Simulation summary

hexagonal InB₂As₃ in No. 176 by HSE06 (remark: doubtful: it includes the strain energy of another functional's geometry) → formation energy from the elements 0.37 eV atom⁻¹
triclinic C₁₄H₁₄N₄O₄ in No. 2 by r2SCAN+rVV10 (remark: doubtful: it includes the strain energy of another functional's geometry) → formation energy from the elements -0.25 eV atom⁻¹
tetragonal Ti₃VCo₄ intermetallic in No. 123 by SevenNet-l3i5 (machine-learned potential) (remark: doubtful: it relaxed to a cell whose proportions differ from the given one's by over 8%) → formation energy from the elements -0.33 eV atom⁻¹
tetragonal Lu₂NiGa intermetallic in No. 123 by MACE-MPA-0 (machine-learned potential) → formation energy from the elements -0.55 eV atom⁻¹
monoclinic Ba₃TaO₆ (barium tantalum oxide) in No. 12 by LDA → formation energy from the elements -3.17 eV atom⁻¹
orthorhombic InAl₂BP₄ in No. 44 by HSE06 (remark: doubtful: it includes the strain energy of another functional's geometry) → formation energy from the elements 0.01 eV atom⁻¹
CdCu2ZnO4 in Imm2 by r2SCAN+rVV10 → formation energy from the elements -0.85 eV atom⁻¹
thortveitite (scandium disilicate) by MACE-MPA-0 (machine-learned potential) → formation energy from the elements -3.34 eV atom⁻¹
trigonal Cr₆N (chromium nitride) in No. 162 by PBEsol → formation energy from the elements -0.06 eV atom⁻¹
CrNi2 in Pnma by PBEsol → formation energy from the elements 0.01 eV atom⁻¹
tetragonal Mn₂Ir₄TlAl intermetallic in No. 123 by PET-OMat-S (machine-learned potential) (remark: not the ground state) → formation energy from the elements -0.20 eV atom⁻¹
rhombohedral InGa₆Sb₇ (indium gallium antimonide) in No. 160 by vdW-DF2 (remark: doubtful: it includes the strain energy of another functional's geometry) → formation energy from the elements -0.09 eV atom⁻¹
trigonal Co₃Ti₂Si (cobalt titanium silicide) in No. 164 by r2SCAN → formation energy from the elements -0.58 eV atom⁻¹
SrPb2Te3 in P-3m1 by OFR2 → formation energy from the elements -0.92 eV atom⁻¹
monoclinic H₂HgF₄ in No. 12 by r2SCAN-L (remark: doubtful: it includes the strain energy of another functional's geometry) → formation energy from the elements -1.54 eV atom⁻¹
CBrN in Imm2 by LDA → formation energy from the elements 0.43 eV atom⁻¹ [expt.: CBrN (Pmmn): formation enthalpy 33.58 kcal/mol (298 K)]